- Zn/Hf co-substituted wurtzite GaN with cation-site fractions of 16.7% Zn and 16.7% Hf, fully relaxed, one Ga32Zn8Hf8N48 SQS, lowest unconstrained polarization switching pathway found for 48 f.u.: r2SCAN meta-GGA (remark: not checked against measurements) polarization reversal barrier 81.5 meV per formula unit
- polar orthorhombic Hf0.5Zr0.5O2 (space group 29) with a cation-site Ce fraction of 6.25%, zero external stress, single Hf15Zr15Ce2O64 SQS cell, concerted ferroelectric switching by O migration across the cation layers via Pbcm: r2SCAN meta-GGA (remark: not checked against measurements) polarization reversal barrier 158.6 meV per formula unit, relative energy of the reversed state (initial state = 0, dopants not redistributed) 0.1 meV per formula unit, half the switched polarization along c 69.9 μC/cm²
- polar orthorhombic Hf0.5Zr0.5O2 (space group 29) with a cation-site Ce fraction of 3.12%, at zero stress, one Zr16Hf15CeO64 SQS realization, spatially uniform switching, roles of polar and spacer layers exchanged: HSE06 on r2SCAN+rVV10 geometries (remark: not checked against measurements; may be too low, as this method's own top may lie elsewhere; another path to the same state is lower) polarization reversal barrier 44.9 meV per formula unit
- wurtzite AlN with B on 4.17% of the cation sites, (0001) film at -2% biaxial strain, one quasi-random Al46B2N48 cell, lowest unconstrained path found for polarization reversal in 48 formula units: DFT-LDA (remark: not checked against measurements) polarization reversal barrier 96.8 meV per formula unit
- Hf0.5Zr0.5O2 (polar orthorhombic Pca2₁) doped with Sc on 6.25% of the cation sublattice and charge-balanced by vacancies on 1.56% of O sites, (111) layer under equibiaxial strain of +2%, one Hf15Zr15Sc2O63 special quasi-random cell, domain-wall-free polarization reversal through the tetragonal phase: DFT (PBEsol) (remark: not checked against measurements) polarization reversal barrier 33.8 meV per formula unit, relative energy of the reversed state (initial state = 0, dopants not redistributed) 6.5 meV per formula unit, half the switched polarization along c 45.5 μC/cm²
- Pca21-phase ZrO2 with lanthanum on 6.25% of its cation sites, 1.56% of its O sites vacant to compensate and a further 1.56% vacant without compensation, zero external stress, single Zr30La2O62 SQS cell, concerted ferroelectric switching by O migration across the cation layers via Pbcm: HSE06 on r2SCAN+rVV10 geometries (remark: not checked against measurements; an electronic state is unsure; a structure wasn't relaxed in its final electronic state; sensitive to the k-mesh or electronic state) polarization reversal barrier 135.3 meV per formula unit
- Hf0.5Zr0.5O2 (polar orthorhombic Pca2₁) doped with La on 6.25% of the cation sublattice and charge-balanced by vacancies on 1.56% of O sites, (111) film, biaxial strain ε = -2%, one Hf15Zr15La2O63 quasirandom cell, lowest-lying unconstrained +P to −P path found, 32 f.u.: r2SCAN+rVV10 (remark: not checked against measurements) polarization reversal barrier 39.4 meV per formula unit
- HfO2 (polar orthorhombic Pca2₁) doped with Al on 6.25% of the cation sublattice and charge-balanced by vacancies on 1.56% of O sites, (001) layer under equibiaxial strain of -2%, one Hf30Al2O63 special quasi-random cell, domain-wall-free polarization reversal through the tetragonal phase: r2SCAN meta-GGA (remark: not checked against measurements) polarization reversal barrier 74.6 meV per formula unit, relative energy of the reversed state (initial state = 0, dopants not redistributed) 39.0 meV per formula unit, half the switched polarization along c 50.4 μC/cm²
- ZrO2 (polar orthorhombic Pca2₁) doped with B on 6.25% of the cation sublattice and charge-balanced by vacancies on 1.56% of O sites, zero external stress, single Zr30B2O63 SQS cell, concerted ferroelectric switching by O migration across the cation layers via Pbcm: DFT-LDA (remark: not checked against measurements) polarization reversal barrier 106.1 meV per formula unit, relative energy of the reversed state (initial state = 0, dopants not redistributed) 11.9 meV per formula unit, half the switched polarization along c 63.0 μC/cm²
- HfO2 (polar orthorhombic Pca2₁) doped with Mg on 3.12% of the cation sublattice and charge-balanced by vacancies on 1.56% of O sites, biaxially strained (-2%) (001) film, single Hf31MgO63 SQS, coherent polarization reversal by exchange of the polar and nonpolar spacer layers: DFT-LDA (remark: not checked against measurements) polarization reversal barrier 75.4 meV per formula unit, relative energy of the reversed state (initial state = 0, dopants not redistributed) 27.0 meV per formula unit, half the switched polarization along c 58.5 μC/cm²
- polar orthorhombic (Pca21) Hf0.5Zr0.5O2 with Ti on 6.25% of the cation sites, (001) film at +2% biaxial strain, one quasi-random Hf15Zr15Ti2O64 cell, uniform polarization reversal with the polar and spacer layers swapping roles: r2SCAN meta-GGA (remark: not checked against measurements) polarization reversal barrier 2.7 meV per formula unit, relative energy of the reversed state (initial state = 0, dopants not redistributed) -0.3 meV per formula unit, half the switched polarization along c 38.7 μC/cm²
- Sc-doped wurtzite AlN with Sc on 25% of cation sites, (0001) film, biaxial strain ε = +3%, one Al36Sc12N48 quasirandom cell, lowest-lying unconstrained +P to −P path found, 48 f.u.: r2SCAN meta-GGA (remark: not checked against measurements) polarization reversal barrier 55.5 meV per formula unit
- wurtzite AlN with Mg on 4.17% of the cation sites and Hf on 4.17% of the cation sites, stress-free, one quasi-random Al44Mg2Hf2N48 cell, uniform polarization reversal through the layered hexagonal structure: r2SCAN meta-GGA (remark: not checked against measurements) polarization reversal barrier 197.5 meV per formula unit, relative energy of the reversed state (initial state = 0, dopants not redistributed) 2.4 meV per formula unit, half the switched polarization along c 130.3 μC/cm²
- polar orthorhombic (Pca21) ZrO2 with Si on 6.25% of the cation sites, (111) film at +1% biaxial strain, one quasi-random Zr30Si2O64 cell, uniform polarization reversal through the tetragonal structure: DFT (PBEsol) (remark: not checked against measurements; the polar phase is strongly distorted) polarization reversal barrier 30.5 meV per formula unit, relative energy of the reversed state (initial state = 0, dopants not redistributed) 15.8 meV per formula unit, half the switched polarization along c 42.2 μC/cm²
- ZrO2 (polar orthorhombic, No. 29) doped with Gd and Ta on 3.12% and 3.12% of the cation sites respectively, fully relaxed, one Zr30GdTaO64 SQS, lowest unconstrained polarization switching pathway found for 32 f.u.: HSE06 on r2SCAN+rVV10 geometries (remark: not checked against measurements) polarization reversal barrier 32.8 meV per formula unit
- polar orthorhombic (Pca21) Hf0.5Zr0.5O2 with Gd on 6.25% of the cation sites and compensating vacancies on 1.56% of the O sites, (111) film at +2% biaxial strain, one quasi-random Hf15Zr15Gd2O63 cell, lowest unconstrained path found for polarization reversal in 32 formula units: DFT-LDA (remark: not checked against measurements) polarization reversal barrier 15.4 meV per formula unit
- HfO2 (polar orthorhombic, No. 29) doped with Y and Nb on 12.5% and 12.5% of the cation sites respectively, zero stress, one Hf24Y4Nb4O64 SQS supercell, coherent switching path through the t-phase: r2SCAN meta-GGA (remark: not checked against measurements) polarization reversal barrier 46.8 meV per formula unit, relative energy of the reversed state (initial state = 0, dopants not redistributed) -3.2 meV per formula unit, half the switched polarization along c 50.9 μC/cm²
- ZrO2 in the polar orthorhombic Pca2_1 structure with Gd replacing 6.25% and Ti replacing 3.12% of the cations, charge-balanced by vacancies on 1.56% of the O sites, at zero stress, one Zr29Gd2TiO63 SQS realization, spatially uniform switching, roles of polar and spacer layers exchanged: r2SCAN+rVV10 (remark: not checked against measurements) polarization reversal barrier 19.5 meV per formula unit, relative energy of the reversed state (initial state = 0, dopants not redistributed) 7.4 meV per formula unit, half the switched polarization along c 46.7 μC/cm²
- Hf0.5Zr0.5O2 (polar orthorhombic Pca2₁) doped with Ga on 6.25% of the cation sublattice and charge-balanced by vacancies on 1.56% of O sites, (111) film, -1% biaxial strain, Hf15Zr15Ga2O63 SQS cell, homogeneous polarization switching via Pbcm with O crossing the cation planes: r2SCAN+rVV10 (remark: not checked against measurements) polarization reversal barrier 133.1 meV per formula unit, relative energy of the reversed state (initial state = 0, dopants not redistributed) 6.4 meV per formula unit, half the switched polarization along c 70.9 μC/cm², spontaneous polarization Ps perpendicular to the film plane 41.9 μC/cm²
- polar orthorhombic (Pca21) ZrO2 with La on 6.25% of the cation sites and compensating vacancies on 1.56% of the O sites, with the dopants filling adjacent cation planes in turn, normal to the polar phase's c axis, stress-free, Zr30La2O63 cell, lowest unconstrained path found for polarization reversal in 32 formula units: r2SCAN+rVV10 (remark: not checked against measurements) polarization reversal barrier 16.0 meV per formula unit
- Gd-doped wurtzite GaN with Gd on 16.7% of cation sites, (0001) film, 0% biaxial strain, Ga40Gd8N48 SQS cell, homogeneous polarization switching via the h-BN-like structure: DFT (PBEsol) (remark: not checked against measurements) polarization reversal barrier 432.4 meV per formula unit, relative energy of the reversed state (initial state = 0, dopants not redistributed) 3.7 meV per formula unit
- Gd-doped wurtzite AlN with Gd on 16.7% of cation sites, (0001) film, +3% biaxial strain, Al40Gd8N48 SQS cell, homogeneous polarization switching via the h-BN-like structure: HSE06 on r2SCAN+rVV10 geometries (remark: not checked against measurements) polarization reversal barrier 255.7 meV per formula unit
- polar orthorhombic Hf0.5Zr0.5O2 (space group 29) with a cation-site Ge fraction of 9.38%, zero stress, one Zr15Hf14Ge3O64 SQS supercell, coherent switching path through the t-phase: HSE06 on r2SCAN+rVV10 geometries (remark: not checked against measurements) polarization reversal barrier 18.1 meV per formula unit
- wurtzite Al0.67Sc0.33N with 2.08% Mg on the cation sublattice and 2.08% O on the anion sublattice, stress-free, single Al31Sc16MgN47O special quasirandom structure, collective polarization reversal through the hexagonal-BN-like intermediate: r2SCAN meta-GGA (remark: not checked against measurements) polarization reversal barrier 86.8 meV per formula unit, relative energy of the reversed state (initial state = 0, dopants not redistributed) 4.8 meV per formula unit